First-principles data

Formula; System; Theory; Remark; O K-edge XANES peak height (absolute cross section, peak 1 of 2) [Mb]; Maximum cross-section σ_max of O K-edge absorption peak 2 of 2 [Mb]
a-InGaZnO₄ (low density, 5.24 g/cc); "O atom (of a hydroxyl; neighbours In at 2.20 Å (which has 6 O), In at 2.22 Å (6 O), In at 2.22 Å (6 O); H at 0.982 Å; 0.98 Å from the defect) at interstitial H (charge +1; as a hydroxyl; nearest metals Zn at 2.4 Å, Zn at 2.4 Å, In at 2.7 Å, In at 2.7 Å and In at 2.7 Å), smeared by 1 eV, energy axis anchored to the peak position measured for ZnO"; LAK with a full core hole on r2SCAN geometries; "not checked against measurements; a learned potential made the glass"; 0.86; 1.43